orthorhombic beryllium tetraboride [Fmm2, #42]
functional: GGA-PBE
magnetization M: 0.00 Bohr magnetons per atom